Calculated properties

compound	symmetry	system	theory	remark	result
amorphous InGaZnO4 of low density (5.24 g/cm³)	-	O atom (bonded to 2 Ga and 1 Zn; 3.83 Å from the defect) at interstitial H (charge -1; as H on metal; nearest metals Zn at 1.6 Å, Zn at 1.8 Å, Zn at 3.3 Å, Ga at 3.4 Å and Ga at 3.7 Å)	r²SCAN	such values missed their lab check; a learned potential made the glass; usually not the lowest form at this charge	¹⁷O quadrupole coupling C_Q (eQV_zz/h) 4.45 MHz; asymmetry η_Q of the quadrupole coupling tensor 0.37
the gas-phase ion-pair formation e⁻ + SeBr(NH2) → Se(NH2)⁺ + Br⁻ + e⁻	-	-	CCSD(T)//ωB97X-D3(BJ)	not checked against measurements	thermochemical threshold at 0 K 7.29 eV
dehydrated amorphous SiO₂ with strained, exposed Si sites and 1.4 free OH/nm²	-	surface Si atom (bonded to 4 O; 2.3 Å below the adsorbate-free surface's top heavy atom) beside intact adsorbed TaCl5, areal coverage of 0.69 per square nanometer	PBEsol ΔSCF on r2SCAN+rVV10 geometries	its lab check passed, but had no case like this; one small patch, and a learned potential made the glass; the surface is metastable, as it has a lower form; at best metastable, as a reacted form is lower; a bond of the surface opens	Si 2p3/2 BE (vs. E_vac of the adsorbate-free surface, one-point calibration to experiment) 109.24 eV; ΔE_B(Si 2p3/2) relative to the substrate line 0.67 eV
the gas-phase reaction Rh(acac)(C4H6) → Rh(C4H6) + acac	-	C4H6: butadiene, acac: acetylacetonato	ωB97M(2)//PBE0-D3(BJ)	not checked against measurements	bond-breaking enthalpy at 298 K 452.9 kJ mol⁻¹
ferroelectric lithium tantalate	R3c	Cl interstitial	HSE06	a lower state may be missing; an unsure finite-size correction; the host's gap is unsure; the guest may have taken a host atom's site; this method missed its lab check	transition level ε(5+/3+) measured from the VBM 0.97 eV; transition level ε(5+/3+) measured down from the CBM 4.52 eV
beta-gallium oxide	-	W-for-Ga substitution, charge +2, spin 1/2, on the Ga site with 6 O at a mean 2.00 Å, about Cs symmetry, nucleus: Ga with 6 O at 1.90 to 2.12 Å, 3.14 Å from the atom with the most spin, mean of 2 alike	DD-PBE0 on HSE06 geometries	-	⁶⁹Ga quadrupolar coupling constant C_Q 13.7 MHz; integrated spin magnetization in the atom's Voronoi volume 0.014 electrons
zinc-blende cadmium sulfide	-	Zr-for-Cd substitution	DD-RSH-CAM	-	free-to-bound emission linewidth at 300 K (hole capture in charge state +1) 0.40 eV
zinc-blende SiGe	-	Zn interstitial, ordered phase of the alloy, lowest-energy point on the hopping path	r²SCAN	not checked against measurements	relaxation volume of the defect with charge 0 13.2 Å^3